Calculations on N on O's site next to interstitial Li in alpha-quartz SiO2 (space group P3221) (net spin 1 μB at charge -1 and 0 μB at charge -2, in a metastable form at charge -1) with r²SCAN (remark: one charge is never the lowest (negative U); the pair isn't bound at some charges) yield a mass-weighted displacement ΔQ between the charge states (-1/-2) of 10.52 amu^½ Å and a largest displacement of an atom between the charge states (-1/-2) of 1.27 Å.
With r²SCAN, we obtain for the point defect W_{i} in m-HfO2 (net spin 0 μB at charge +6 and 1 μB at charge +5) (remark: an unsure charge correction; such values missed their lab check) a relaxation energy (charge +6, from the geometry of charge +5) of 0.83 eV, a Huang Rhys factor (charge +6, from the geometry of charge +5) of 20, an effective phonon energy (charge +6, along the +6/+5 configuration coordinate) of 32 meV, a relaxation energy (charge +5, from the geometry of charge +6) of 0.89 eV, a Huang Rhys factor (charge +5, from the geometry of charge +6) of 22 and an effective phonon energy (charge +5, along the +6/+5 configuration coordinate) of 33 meV.
Calculations on the reaction of [Ba(C6H4O2)(H2O)6] with H2O in water to give [Ba(C6H4O2)(OH)(H2O)6]⁻ and H⁺ (ligand, in any protonation state: catecholate) with PBE0-D3(BJ)/SMD//B3LYP-D4 with no outer waters and a literature proton hydration energy (remark: the same calculation in ωB97M-V/SMD missed its lab check; the method's mean absolute error on like measurements is 4.1 log units) yield a pKa at 25 °C of 18.3.
With rev-vdW-DF2, we obtain for the band of the C-H stretch of CH bonded to three C (5 modes per cell) at the reacting site before the step C-H* + Hf(NMe2)4 → C-Hf(NMe2)3* + HNMe2 on H/diamond(111) (one H on each outermost C) (0.9 nm² cell) a harmonic wavenumber (intensity-weighted mean) of 2847 cm-1.
With HISS, we obtain for the point defect C_{O} in rutile SnO2 (net spin 0 μB at charge +4 and 1 μB at charge +3, in a metastable form at charge +4 and +3) (remark: it has rearranged away from the named sites; one charge is never the lowest (negative U); the same atoms are lower as another defect; an unsure charge correction; this method missed its lab check) a transition level above valence band (+4/+3) of 2.51 eV and a transition level below conduction band (+4/+3) of 1.54 eV.
With HSE06 on r2SCAN geometries, we obtain for an In atom (bonded to 5 O; to 7 O without the defect; 3.69 Å from the defect) at interstitial H (charge -1; as a hydroxyl; nearest metals Ga at 2.3 Å, Zn at 2.4 Å, In at 2.7 Å, Zn at 2.8 Å and In at 2.9 Å) in amorphous indium gallium zinc oxide with an atomic ratio of In:Ga:Zn = 5:1:3 (remark: such values missed their lab check, which had only other elements; a learned potential made the glass; it may ionize in a larger cell; metals trap two of the electrons, and in HSE06 such forms are almost never as stable as charge +1; includes a lasting rearrangement of the glass) a quadrupole coupling C_Q of ¹¹⁵In of -208 MHz.
With r²SCAN, we obtain for the V_{Ga}–W_{In} center in InGaZnO4 (space group P2/m) (with its cations ordered, on the In site with 6 O neighbours at a mean 2.19 Å, net spin 0 μB at charge 0 and 1 μB at charge -1, in a metastable form at charge 0) (remark: the same atoms are lower as another defect; one charge would lose its carrier to a band; this method missed its lab check) a transition level above valence band (0/-1) of 2.08 eV and a transition level below conduction band (0/-1) of -0.28 eV.
Calculations on an F atom (in CF; bonded to C) of reacted CF2 (split into CF (on Si and Ti) and F (on Ti)) on clean C54-TiSi2(001) (coverage 0.64 per nm²) with RPBE ΔSCF on r2SCAN+rVV10 geometries (remark: not checked against measurements; the thin slab distorts; the surface is metastable, as it has a lower form; other products may be lower) yield a core-level F 1s binding-energy shift (relative to F bonded to C in gaseous CF2, after adding the adsorbate-free surface's work function) of -6.26 eV.